Simulation summary

B4Be2GeO28Si5Sr8 (P2, No. 3) was studied in DFT-r2SCAN, where its total magnetic moment per atom equals 0.00 μB per atom.
Within vdW-DF-cx, rhenium ditelluride (P-1, No. 2) is found to have a total magnetic moment per atom of 0.00 μB per atom.
La3N4Y (I-43m, No. 217) was studied in DFT-r2SCAN, where its total magnetic moment per atom equals 0.00 μB per atom.
Within DFT-r2SCAN, AlNY3 (Pm-3m, No. 221) is found to have a total magnetic moment per atom of 0.00 μB per atom.
BaK4Rb (P-3m1, No. 164) was studied in DFT-r2SCAN (remark: the magnetic order is undecided), where its total magnetic moment per atom equals 0.04 μB per atom.
Ca4Nb2O9 (P3c1, No. 158) was studied in DFT-r2SCAN, where its total magnetic moment per atom equals 0.00 μB per atom.
Within r²SCAN+U, V3(BO3)2 (Pnnm) is found to have a total magnetic moment per atom of 0.00 μB per atom.
Within DFT-r2SCAN, Al5Cu5Zn2 (R-3m, No. 166) is found to have a total magnetic moment per atom of 0.00 μB per atom.
Within r²SCAN+rVV10, Hg2Ta3Se6 (P-3m1) is found to have a total magnetic moment per atom of 0.00 μB per atom.
tellurium dioxide (Pbcn, No. 60) was studied in DFT-HSE06, where its total magnetic moment per atom equals 0.00 μB per atom.
Within DFT-PBEsol, Au8Ca3La3LiMg6Te6 (P4/nmm, No. 129) is found to have a total magnetic moment per atom of 0.00 μB per atom.
Within DFT-r2SCAN, copper(II) sulfide (F-43m, No. 216) is found to have a total magnetic moment per atom of 0.00 μB per atom.
Within r²SCAN+D4, niobium disulfide (R-3m, No. 166) is found to have a total magnetic moment per atom of 0.00 μB per atom.
Al4La2O15Sr6 (Cmc21, No. 36) was studied in DFT-r2SCAN, where its total magnetic moment per atom equals 0.00 μB per atom.
Be2CrTe3 (P42/mmc, No. 131) was studied in DFT-r2SCAN, where its total magnetic moment per atom equals 0.00 μB per atom.
Within r²SCAN+U, F6FeZn2 (C2/m, No. 12) is found to have a total magnetic moment per atom of 0.00 μB per atom.